Computed values

r2SCAN+SOC gives a tetragonal WIr2Al(110) slab (No. 123) (4.0 Å film) (remark: doubtful: it includes the strain energy of another functional's geometry) a surface energy of 2.9 J/m2.